{"compound": "rhombohedral In5P2As3", "space_group": "R3m", "method": "PET-MAD-S 1.6 (machine-learned potential)", "volume [Å³ per atom]": 27}
{"compound": "monoclinic NiCo2FeB2", "space_group": "Cm", "system": "under biaxial strain of +2% in the (001) plane", "method": "GGA-PBE", "strain normal to the (001) plane [%]": -1.995}